DFT results

At the DFT (r2SCAN) level, the Mg-Pd-Cu-Ag compound MgPdCuAg (F-43m, cubic) shows a reflectivity (450 nm) of 54 %, a reflectivity (550 nm) of 64 %, a reflectivity (633 nm) of 73 % and a reflectivity (650 nm) of 75 %.